First-principles data

Tl2CdCl8 in C2/m, orbitals: Cd Cl Tl by r2SCAN+rVV10 -> Tl p contribution to the monolayer conduction band minimum 0.00 %
(10-13) hexagonal sodium thallide surface in P63/mmc, No. 194 by r2SCAN+rVV10 -> surface formation energy 0.43 J/m²
orthorhombic C5H3O5N3 in Pna21, No. 33 by r2SCAN+rVV10 -> crystal density 1.95 g/cm³, signed distance to the hull of all other phases (positive above) 563 meV/atom, E_coh 4.87 eV per atom
monoclinic CaCu2V2O8 in P21/c, No. 14, neutral oxygen vacancy, O-rich by r2SCAN+U -> E_f 2.60 eV
monoclinic Cu2ZnSiTe3S in Cm, No. 8, neutral sulfur vacancy, S-rich by r2SCAN -> E_f 3.08 eV
(100) orthorhombic BaY2MgO5 surface in Pnma, No. 62 by band alignment in G0W0 (on r2SCAN's bands) (remark: about 0.5 eV less on a face of like energy) -> G0W0 ionization potential of the most stable surface 6.24 eV, E_vac − E_CBM (G0W0, most stable face) 0.51 eV
orthorhombic NbAsTe in Immm, No. 71, fluorine interstitial by r2SCAN (remark: with the framework broken) -> binding energy of a single interstitial F atom 1.37 eV
chalcopyrite silver gallium telluride by r2SCAN with spin-orbit coupling -> electronic band gap Eg at the r²SCAN+SOC level 0.62 eV [observed: band gap = 1.32 eV (chalcopyrite, 300 K)]
Hf4SiC2 in Cmcm by PBEsol -> shear modulus of elasticity 114 GPa, E 284 GPa
hexagonal KCaP3O9 in P-6c2, No. 188 by r2SCAN -> ΔHf -2.63 eV per atom
(13-3) β-lithium metatitanate surface by r2SCAN+rVV10 -> E_vac − E_VBM 6.21 eV
monoclinic Mn2Fe3Ga3 in C2/m, No. 12 by r2SCAN -> weighted surface energy of the Wulff shape 1.45 J/m², Wulff shape flatness 1, elongation of the equilibrium crystal habit 1.07, sphericity of the Wulff shape 0.92, formation energy of a 5 nm nanoparticle 0.120 eV per atom
PbNiO3 in R3c, neutral O vacancy by r2SCAN -> vacancy-induced change in total magnetic moment 0.01 μB
wolframite indium niobate by a search for hops corrected in HSE06 (with a learned potential, which alone relaxed some or all structures) -> HSE06 migration barrier of interstitial Cu along the lowest-energy path 0.416 eV
orthorhombic Na2HoMoO4(PO4) in Ibca, No. 73 by r2SCAN -> crystal density 4.19 g/cm³, signed distance to the hull of all other phases (positive above) 21 meV/atom
monoclinic CoNbO4 in C2/m, No. 12, neutral oxygen vacancy, O-rich by r2SCAN+rVV10 -> E_f 4.06 eV
Ga7Te10 in R32, Zn on Ga's site by r2SCAN+rVV10, against HSE06's band edges -> depth of the defect's deepest level from the nearer band edge 0.46 eV, donor energy level below the bottom of the conduction band 1.18 eV, defect acceptor level above the valence band edge 0.46 eV, classical capture barrier 0.18 eV, photon energy at the acceptor emission maximum 0.60 eV
rhombohedral Zn3BeS4 in R3m, No. 160 by r2SCAN -> donor level depth EC − ED (hydrogenic model) 49.1 meV, aB* of a hydrogen-like donor 17.5 Å, ε_static (point-charge screening) 8.4
Ca7Ti8SnO24 in I-4m2 by HSE06 -> volume per atom 11.2 Å³ per atom
(11-1) monoclinic tetraphosphorus pentasulfide surface in P21/m, No. 11 by r2SCAN+rVV10 -> surface formation energy 0.17 J/m²
rhombohedral CaGa2Sb2 in R-3m, No. 166 by r2SCAN -> volume per atom 27.9 Å³ per atom
tetragonal Ti5NbMn4 in P4/mmm, No. 123, non-spin-polarized by r2SCAN -> computed bandgap 0.00 eV
tetragonal Ga2SiSe in I-42d, No. 122, sodium interstitial by the study of a defect (r2SCAN, against HSE06's band edges) -> ΔEf of the defect at midgap under optimal growth conditions for its formation 1.89 eV, interstitial formation energy at mid-gap (elemental reference) 0.41 eV
Ba3SrTi4O12 in I4mm, (211) surface by r2SCAN+rVV10 -> surface formation energy 1.27 J/m²